Formula & Symmetry & Case & Functional & Remark & Average outward movement of the atoms coordinating the defect site [angstrom] \\
\hline
orthorhombic Nb5Ge & Cmmm & neutral Nb vacancy defect (site 1 of 3), 24-atom cell & r²SCAN & doubtful: the result may have an error that comes from the set-up or the analysis & -0.070 \\